Computed values

- Al3B3As4Sb2 in P3m1: GGA-PBEsol formation energy per atom 0.14 eV atom⁻¹
- CuPt2 in Cmcm, No. 63: GGA-PBEsol formation energy per atom -0.10 eV atom⁻¹
- Br2K4O in I4/mmm, No. 139: PBEsol+D3 (remark: doubtful: it includes the strain energy of another functional's geometry) formation energy per atom -1.79 eV atom⁻¹
- Ti3TaRu2 in P4/mmm: SevenNet-l3i5 (machine-learned potential) formation energy per atom -0.50 eV atom⁻¹